DFT results

DFT (PBE) gives cubic ordered Al₀.₂₅Ga₀.₇₅N [P4̄3m, #215] an energy of mixing from GaN and AlN in the F-43m structure of 1.999 meV/atom.